{"compound": "Hf₅NbC₆", "space_group": "C2/m", "system": "+2.4% equibiaxial strain in (001), other strain components zero", "method": "PBE", "density of states within about 0.4 eV of the Fermi energy [states/eV per atom]": 0.195, "E(ε) − E(0) [meV/atom]": 25.98, "average of the two in-plane principal stresses (tension taken as positive) [GPa]": 13.48}
{"compound": "CoPt₄Pd₃Si₈", "space_group": "Pm", "system": "uniaxial strain ∥ [100]: +3.6%", "method": "LDA", "density of states within about 0.4 eV of the Fermi energy [states/eV per atom]": 0.269}
{"compound": "Ru₅Rh", "space_group": "P3̄m1", "system": "+2.4% equibiaxial strain in (0001), other strain components zero", "method": "r2SCAN+rVV10", "density of states within about 0.4 eV of the Fermi energy [states/eV per atom]": 0.919, "E(ε) − E(0) [meV/atom]": 35.23, "average of the two in-plane principal stresses (tension taken as positive) [GPa]": 16.46}
{"compound": "alpha-AgF2", "space_group": "Pbca", "system": "-3% uniaxial strain along [100]", "method": "LAK", "density of states within about 0.4 eV of the Fermi energy [states/eV per atom]": 0.523}
{"compound": "ordered Nb₀.₇₅Ta₀.₂₅Co₃", "space_group": "P4/mmm", "method": "PBE", "density of states within about 0.4 eV of the Fermi energy [states/eV per atom]": 1.088}
{"compound": "SnSi₁₁", "space_group": "C222", "system": "P = 3 GPa", "method": "GFN1-xTB (tight binding)", "density of states within about 0.4 eV of the Fermi energy [states/eV per atom]": 0.498}
{"compound": "W₆ZnSiSe₆", "space_group": "P6̄", "system": "uniaxial strain ∥ [0001]: +1.5%", "method": "GFN1-xTB (tight binding)", "density of states within about 0.4 eV of the Fermi energy [states/eV per atom]": 0.125, "E(ε) − E(0) [meV/atom]": 4.084, "applied uniaxial stress (σ > 0 for tension) [GPa]": 4.315}
{"compound": "Ta₃Ti₂V₂C₇", "space_group": "R3̄m", "method": "PBEsol", "density of states within about 0.4 eV of the Fermi energy [states/eV per atom]": 0.355}